First-principles data

## Lu<sub>2</sub>SnO<sub>4</sub> [C2/c]
r2SCAN+rVV10 results
volume: 14.5 Å³ per atom

## Fe<sub>4</sub>Mo<sub>3</sub>O<sub>14</sub> [I-42m]
r2SCANh results
density: 5.32 g/cm³
energy above competing phases: 49 meV/atom